Calculated properties

Crystal	Space group	System	Theory	Remark	Average electron effective mass [m0]
brannerite-type ZnV2O6	C2/m	-3.6% uniaxial strain along [010], other dimensions held	DFT-r2SCAN	doubtful	1.52